{"compound": "Ru(0001), with a quarter layer of O in hcp hollows (2×2)", "system": "band of the skeletal bend at N bonded to two C and two Ru (mixed with the motion of the slab's own bonds; the 3rd highest in wavenumber of 3 such; one mode per cell) at the reacting site after the step Ti(NMe2)4 → Ti(NMe2)3* + NMe2*, 1.0 nm² cell", "method": "r2SCAN+rVV10", "remark": "such values missed their lab check in r2SCAN+rVV10; the product may have lower forms", "harmonic vibrational wavenumber ν̃ [cm⁻¹]": 311, "harmonic vibrational frequency upon H-to-D isotopic substitution [cm⁻¹]": 281}
{"compound": "amorphous In-Ga oxide (In:Ga = 3:1)", "system": "O atom (bonded to 4 In at 2.14 to 2.31 Å), defect-free, quenched sample 6", "method": "r²SCAN", "remark": "such values missed their lab check; a learned potential made the glass", "¹⁷O quadrupole coupling constant (C_Q) [MHz]": -3.04, "electric field gradient asymmetry parameter": 0.45}
{"compound": "(2×2)-O_fcc/Ir(111) at θ_O = 0.25", "system": "C atom (bonded to 3 H and B; one of 3 alike) of intact adsorbed BMe3, coverage 0.98 per nm²", "method": "r2SCAN ΔSCF on r2SCAN+rVV10 geometries", "remark": "not checked against measurements", "core-level C 1s binding-energy shift (relative to C bonded to 3 H and B in gaseous BMe3, after adding the adsorbate-free surface's work function) [eV]": -2.30, "initial-state part of the C 1s shift (relative to C bonded to 3 H and B in gaseous BMe3, after adding the adsorbate-free surface's work function) [eV]": -0.08, "final-state (screening) part of the C 1s shift (relative to C bonded to 3 H and B in gaseous BMe3, after adding the adsorbate-free surface's work function) [eV]": -2.22}
{"compound": "m-hafnia", "system": "Ta at the Hf position adjacent to S at the O position (Ta_Hf–S_O), charge 0, spin 1/2, on the O site with 3 Hf at a mean 2.08 Å, about C1 symmetry, nucleus: O with 2 Hf at 2.06 to 2.08 Å and 1 Ta at 2.10 Å, 2.1 Å from the atom with the most spin", "method": "HSE", "oxygen-17 hyperfine interaction tensor eigenvalue closest to zero [MHz]": -6.09, "¹⁷O principal hyperfine coupling constant (middle by magnitude) [MHz]": 6.15, "¹⁷O principal hyperfine coupling constant (largest in magnitude) [MHz]": 7.75, "core spin-polarisation contribution to A_iso(¹⁷O) [MHz]": 1.74}